At the PBEsol level, NaLiPdF6 (sodium lithium palladium fluoride) [P312, #149] (remark: doubtful) shows a reciprocal of the direction-averaged inverse hole effective mass of 6.068 m₀.
At the PBEsol+D3(BJ) level, SrSnHgO2I2 [Cm, #8] shows a reciprocal of the direction-averaged inverse hole effective mass of 0.875 m₀.
At the r2SCAN+D3(BJ) level, TeAsI [P6_3mc, #186] shows a reciprocal of the direction-averaged inverse hole effective mass of 0.674 m₀.
According to r2SCAN, Ag2AlBTe3Se [P1, #1] has a reciprocal of the direction-averaged inverse hole effective mass of 0.275 m₀, a G_H of 20.12 GPa, a Young's modulus E in the Hill approximation of 53.83 GPa, a largest normal-mode wavenumber at the simulation cell's Brillouin-zone center of 513.3 cm-1, an enthalpy of mixing ΔH_mix from the I-4 end members Ag2AlBSe4 and Ag2AlBTe4 of 9.703 meV atom⁻¹ and a ν_VRH of 0.338.